DFT results

Formula	Symmetry	Case	Method	Density of states within about 0.2 eV of the Fermi energy [states/eV per atom]
Ba2PtAl2(11-20) slab	R-3m	4.3 Å thick film	DFT (PBEsol)	1.185
CoAl3	P63/mmc	(0001) surface, 15.0 Å film	DFT-LDA	0.505